Calculations on trimethylindium adsorbed on a full inhibitor layer of butanethiol (bound by BuSH → C4H9S* + ½ H2; 5.9 per nm²) on bare Mo(110) (1.54 nm² cell) with r2SCAN+rVV10 yield a d_min(In_molecule–H_inhibitor) of 2.61 angstrom, a Δz of the precursor's In from the undisturbed layer's top heavy atom, positive above it of 2.7 angstrom and a sum of the Bader net atomic charges over the adsorbed molecule of 0.00 e.